Formula & Space group & Functional & Result \\
\hline
cubic Rh3PrC & Pm-3m, cubic & r2SCAN & plasma energy 2.71 eV; rms electron group velocity at E$_F$ 5.42 ×10⁵ m/s; product of resistivity and mean free path 42.1 ×10⁻¹⁶ Ω m² \\
Fe$_{14}$AlSi & P4/mmm & r2SCAN & C$_{11}$ 213 GPa; C$_{12}$ 160 GPa; C$_{13}$ 141 GPa; C$_{33}$ 226 GPa; C$_{44}$ 105 GPa; C$_{66}$ 118 GPa \\
Ba2ZnGa5 & Cmcm & r2SCAN & ⟨q$_{Bader}$⟩(Ba) 1.22 e; ⟨q$_{Bader}$⟩(Zn) -0.39 e; ⟨q$_{Bader}$⟩(Ga) -0.41 e \\
MnCo6Al5 & Cmmm & r2SCAN & C$_{11}$ 365 GPa; C$_{12}$ 37.6 GPa; C$_{13}$ 122 GPa; C$_{22}$ 364 GPa; C$_{23}$ 118 GPa; C$_{33}$ 325 GPa \\